HISS gives interstitial O near the interface of amorphous ZrO2 on amorphous Al2O3 (3.2 Å into the amorphous ZrO2 from interface 2, bonded to 2 O at charge +2, bonded to 3 Zr at charge -2) (remark: one site in one model; the same calculation in HSE06 missed its lab check) a thermodynamic transition level ε(+1/0) relative to the valence band maximum of amorphous ZrO2 of 1.74 eV and a thermodynamic transition level ε(0/-2) relative to the valence band maximum of amorphous ZrO2 of 2.28 eV.
TASK predicts that interstitial O atom in the vicinity of the a-ZrO2/a-SiO2 interface (0.8 Å into the amorphous ZrO2 from interface 1, bonded to 2 O at charge +2, bonded to 3 Zr at charge -2) (remark: one site in one model; a metastable level in HSE06; not converged with the cell's size; its depth differs with its charge; the same calculation in HSE06 missed its lab check) has a thermodynamic transition level ε(+2/+1) relative to the valence band maximum of amorphous ZrO2 of 0.27 eV.